Simulation summary

## Mg₃₀CuCaO₃₂ [P4/mmm, no. 123]
r2SCAN+U results
formation enthalpy: -3.0 eV/atom